First-principles data

Task: estimate the r2SCAN result for ordered Mg-for-Cu substitution (1 per 16 Cu sites) in copper (Cu) [Fm3̄m] (neutral Cu₁₅Mg cell of space group Im-3m, uniaxial tension along [110], other stress components relaxed) (remark: not checked against measurements; earlier instabilities weren't tested).
Answer: ideal tensile strength (first maximum of the true stress) 4.56 GPa, critical engineering strain ε_c at peak tensile stress 7.5 % and Δσ_ideal/σ_ideal(pure host) -16.1 %

Q: What does r2SCAN give for ordered Se-for-W substitution (1 per 16 W sites) in tungsten (W) [Im3̄m] (W₁₅Se cell in Pm-3m, no net charge, uniaxial-stress tension in [100], other stress components zero) (remark: not checked against measurements; earlier instabilities weren't tested)?
A: The ideal tensile strength (first maximum of the true stress) is 26.6 GPa, the critical engineering strain ε_c at peak tensile stress is 15 % and the Δσ_ideal/σ_ideal(pure host) is -17.6 %.